Within DFT-r2SCAN, HfNbN2 (C2/m) is found to have a density of electronic states g(E) within roughly 0.2 eV on either side of the Fermi level of 0.326 states/eV per atom.

ordered Sn0.5Si0.5Ge2Pb (Amm2, no. 38) was studied in LAK (remark: doubtful: the average over energy may be far from the value at the Fermi level itself, and can even change the other way), where its density of electronic states g(E) within roughly 0.2 eV on either side of the Fermi level equals 0.053 states/eV per atom.

Within DFT-r2SCAN, Nb6CoCu (Pm-3) (+1.6% uniaxial strain along [001], other dimensions held) is found to have a density of electronic states g(E) within roughly 0.2 eV on either side of the Fermi level of 0.865 states/eV per atom, a total energy per atom referenced to zero strain of 4.392 meV per atom and a uniaxial stress σ (positive in tension) of 5.557 GPa.

Within DFT-PBEsol, the zinc lead silicide ZnPbSi (P63/mmc, no. 194) (remark: doubtful) is found to have a density of electronic states g(E) within roughly 0.2 eV on either side of the Fermi level of 0.463 states/eV per atom.

the La-Rh-In-Sn compound LaRh2InSn (I4mm, no. 107) was studied in DFT-PBEsol, where its density of electronic states g(E) within roughly 0.2 eV on either side of the Fermi level equals 0.565 states/eV per atom.

Within DFT (LDA), the titanium iridium nickel silicide TiIr2NiSi4 (Pm, no. 6) is found to have a density of electronic states g(E) within roughly 0.2 eV on either side of the Fermi level of 0.540 states/eV per atom.

Within LAK, NbSi2C3 (I-4m2) is found to have a density of electronic states g(E) within roughly 0.2 eV on either side of the Fermi level of 0.458 states/eV per atom.

the Au-Ag-Bi compound AuAg2Bi2 (Cmce, no. 64) (biaxial ε_∥ = -1.2%, (100) plane) was studied in DFT-PBEsol (remark: doubtful), where its density of electronic states g(E) within roughly 0.2 eV on either side of the Fermi level equals 0.423 states/eV per atom.